Computed values

## bare RuO2(110), ordered monolayer of the amine C6H7N (R-NH2 → RNH2*, R = phenyl), 5.1 molecules per nm², 2 per cell
rev-vdW-DF2 results
remark: this kind of calculation missed its lab check; r2SCAN+rVV10's magnetism here may be an artefact; such tilts were far too large; without spin, though the layer may be magnetic
mean chain tilt from the substrate normal: 20.5 degrees